DFT results

formula, theory, result
Pd(100)|MgO|NiO|MgO at −0.7% strain, PBE+U, Φ 3.50 eV; E_order 108 meV; work of separation 0.684 J m-2
Pt(100)|MgO|NiO|MgO at +2% strain, PBE+U, Φ 3.47 eV; E_order 83.4 meV; 2D stress of the film -10.2 N/m; work of separation 0.760 J m-2
Ag(100)|NiO|MgO, VASP (PBE+U), Φ 2.83 eV; E_order 49.1 meV; work of separation 0.452 J m-2